A Ti_In center in wurtzite indium(III) nitride (charge state +1) was studied in GGA-PBEsol (remark: from a small supercell, whose images affect the defect strongly), where its minimum titanium–nitrogen separation r_min equals 1.95 Å and its d(Ti–N) for the 2nd–4th nearest N atoms equals 1.97 Å.